Co<sub>2</sub>Si<sub>2</sub>Zr (#139), -2.25% uniaxial strain along [110], other dimensions held by WC -> density of states within about 0.2 eV of the Fermi level 0.467 states/eV per atom
CrHfN<sub>4</sub>Zr<sub>2</sub> (#12) by r2SCAN meta-GGA -> density of states within about 0.2 eV of the Fermi level 0.328 states/eV per atom, spin polarisation near the Fermi level 8.31 %, largest spin moment on one atom 2.582 μB
B<sub>2</sub>N<sub>4</sub>ScY (#123) by r2SCAN meta-GGA -> density of states within about 0.2 eV of the Fermi level 0.236 states/eV per atom
Al<sub>5</sub>CoCu (#8) by SCAN -> density of states within about 0.2 eV of the Fermi level 0.409 states/eV per atom
FeGa2Te4 (P-42m), +3% biaxial strain in the (001) plane, other dimensions held by r2SCAN meta-GGA (remark: not the ground state) -> density of states within about 0.2 eV of the Fermi level 0.036 states/eV per atom, spin polarisation near the Fermi level -46.71 %, largest spin moment on one atom 3.286 μB
Ni2RuGe (Fm-3m) by DFT (PBE) -> density of states within about 0.2 eV of the Fermi level 1.314 states/eV per atom, mean Fermi velocity 1.740 10⁵ m/s
CuGaS<sub>2</sub> (#123), -1.6% uniaxial strain along [001] by PBE+D3(BJ) -> density of states within about 0.2 eV of the Fermi level 0.365 states/eV per atom, mean Fermi velocity 7.035 10⁵ m/s, energy relative to the unstrained cell 2.488 meV/atom, uniaxial stress, positive in tension -3.488 GPa
ordered Hf<sub>0.25</sub>Zr<sub>0.75</sub>N (#65), +0.8% biaxial strain in the (010) plane by DFT (PBE) -> density of states within about 0.2 eV of the Fermi level 0.346 states/eV per atom, energy relative to the unstrained cell 2.781 meV/atom, mean in-plane stress, positive in tension 4.642 GPa
NiPt<sub>3</sub>Si<sub>4</sub> (#6), +2.4% biaxial strain in the (001) plane by DFT (PBE) -> density of states within about 0.2 eV of the Fermi level 0.259 states/eV per atom, energy relative to the unstrained cell 12.42 meV/atom, mean in-plane stress, positive in tension 5.590 GPa
Mo<sub>3</sub>SeTaTe<sub>7</sub>, freestanding sheet by r2SCAN meta-GGA -> density of states within about 0.2 eV of the Fermi level 0.280 states/eV per atom
CGe<sub>3</sub> (#115), -2.4% biaxial strain in the (110) plane by GFN1-xTB (tight binding) -> density of states within about 0.2 eV of the Fermi level 0.009 states/eV per atom, energy relative to the unstrained cell 10.59 meV/atom, mean in-plane stress, positive in tension -4.066 GPa
NbRh (#123) by DFT-LDA -> density of states within about 0.2 eV of the Fermi level 0.840 states/eV per atom, mean Fermi velocity 5.954 10⁵ m/s
NaSb (#216) by PBEsol+D3(BJ) -> density of states within about 0.2 eV of the Fermi level 1.993 states/eV per atom, mean Fermi velocity 2.981 10⁵ m/s
NaCl-type AlAs, -3% biaxial strain in the (001) plane by LAK -> density of states within about 0.2 eV of the Fermi level 0.308 states/eV per atom, mean Fermi velocity 7.408 10⁵ m/s, mean in-plane stress, positive in tension -6.809 GPa
Ru<sub>2</sub>TiW (#123) by DFT-LDA -> density of states within about 0.2 eV of the Fermi level 0.723 states/eV per atom, mean Fermi velocity 4.520 10⁵ m/s
AuInSe<sub>2</sub> (#156) by DFT (PBE) -> density of states within about 0.2 eV of the Fermi level 0.169 states/eV per atom
PtMoSe2Te2 (P3m1) by DFT-LDA -> density of states within about 0.2 eV of the Fermi level 0.467 states/eV per atom
rutile-type O<sub>2</sub>W, -1.2% biaxial strain in the (001) plane by DFT-LDA (remark: doubtful) -> density of states within about 0.2 eV of the Fermi level 0.260 states/eV per atom
CuInK (#216) by DFT (PBE) -> density of states within about 0.2 eV of the Fermi level 0.575 states/eV per atom, mean Fermi velocity 6.155 10⁵ m/s
CrO<sub>3</sub>Sb (#99), at 6 GPa by DFT (PBE) (remark: doubtful) -> density of states within about 0.2 eV of the Fermi level 0.111 states/eV per atom, spin polarisation near the Fermi level 81.79 %
B2 CuZn by DFT (PBE) -> density of states within about 0.2 eV of the Fermi level 0.252 states/eV per atom
Au<sub>5</sub>Sb (#155) by PBE+D3(BJ) -> density of states within about 0.2 eV of the Fermi level 0.282 states/eV per atom
CFe<sub>4</sub> (#221) by r2SCAN meta-GGA -> density of states within about 0.2 eV of the Fermi level 0.696 states/eV per atom, spin polarisation near the Fermi level -65.03 %, largest spin moment on one atom 3.150 μB
ordered Ta<sub>0.5</sub>Nb<sub>0.5</sub>N (#156) by WC -> density of states within about 0.2 eV of the Fermi level 0.253 states/eV per atom, mean Fermi velocity 3.256 10⁵ m/s